Computed values

The O-Ti pair ($\mathrm{O_{i}}$–$\mathrm{Ti_{Si}}$) in 4H-silicon carbide (4H host, defect with charge 0 and Cs point-group symmetry) was studied in RPBE at r²SCAN's lattice (remark: the structure may be metastable in r2SCAN), where its bond length r(O–C) in the defect centre equals 1.408 angstrom.